Calculated properties

Crystal, Space group, Case, Functional, Calculated band gap Eg [eV], experimental value
Mo2S2SeTe, -, "2D form, isotropic in-plane strain of +2.4%", HSE12s, 1.46, -
Pb3ZnS4, P-43m, -, HSE06 hybrid DFT, 0.81, -
Pb2Ge2SSe3, Cmmm, -, TASK, 0.28, -
PdSn3, Pmmn, (001)-plane biaxial strain: -0.5%, r2SCAN meta-GGA, 0.00, -
C6H9N3S2, P21, at 1 GPa, DD-RSH-CAM, 3.99, -
Bi2GeO5, Cmc21, uniaxial strain ∥ [010]: -1.2%, DFT-LDA, 2.38, "Bi2GeO5 (orthorhombic, Cmc21): optical gap = 3.35 eV (powder, nanostructure, from absorption edge near 370 nm, nanosheet microflowers, UV-vis diffuse reflectance)"
Rb2HfCl4Br2, C2/m, fixed Cs2HfCl4Br2 cell, r2SCAN0, 6.08, -
B2ClBr5, Pm, at 4 GPa, HSE06+D3, 4.47, -
scheelite strontium tungstate, I41/a, uniaxial strain ∥ [110]: +1.5%, HSE06 hybrid DFT, 6.05, -
MgHgZn2TeSe3, Cm, -, HSE12s, 1.85, -
LaVSe4, I41/a, -, revPBE0, 1.87, -
Sn4Se3SC4N4F4, Pm, (001)-plane biaxial strain: +1.5%, r2SCAN+rVV10, 2.73, -
rock-salt magnesium sulphide, -, -, DD-r2SCANH, 4.68, -
C44H34N2Se6, P-1, -, HSE06+D3(BJ), 0.00, -
HfTiNi2Si2, R3m, "-1.5% (0001) biaxial strain, out-of-plane dimension fixed", DD-r2SCANH, 1.01, -
Ba2MgS2Br2, I4/mmm, "+3.6% (001) biaxial strain, out-of-plane dimension fixed", HSE06 hybrid DFT, 3.58, -